Compound, Symmetry, Functional, Remark, Magnetization M [μ_B/atom]
Tl8K2Se5, I422, r2SCAN+rVV10, -, 0.00
AgSb2F12 (silver(II) hexafluoroantimonate), P-1, r2SCAN+rVV10, the magnetic order is undecided, 0.00
HoO(OH) (holmium oxyhydroxide), P63mc, r2SCAN+rVV10, 4f moments left out, 0.00
BaMg2As2O8, R-3, r2SCAN, -, 0.00
Th2GdSi6, P6/mmm, r2SCAN, -, 0.00
CaSrLi2H6, R32, r2SCAN+rVV10, -, 0.00
MoCl5 (molybdenum pentachloride), Pnna, r2SCAN+U+rVV10, -, 0.00
PdRbF3, R-3m, HSE06, -, 0.40
Cr2CsF6, Imma, r2SCAN+rVV10, -, 0.78
Li2CuAl3, P63/mmc, PBE, -, 0.00
Cs3FeBr5, I4/mcm, r2SCAN+U, the magnetic order is undecided, 0.44
CrTlI3, C2/c, r2SCAN, -, 0.00
BaCdCO3F2, P63/mmc, r2SCAN, -, 0.00
RbGeTaS5, P-1, r2SCAN+rVV10, -, 0.00
VMnI5, P-1, r2SCAN+U+rVV10, -, 1.00
Bi4PbIn5, I-4, r2SCAN, -, 0.00